Calculated properties

Sn3S4 [R-3m], electrons / HSE06 + SOC / maximum power factor divided by relaxation time at 300 K 0.92 ×10¹⁰ W/(m K² s) / maximum power factor divided by relaxation time at 600 K 0.95 ×10¹⁰ W/(m K² s) / maximum power factor divided by relaxation time at 900 K 0.26 ×10¹⁰ W/(m K² s)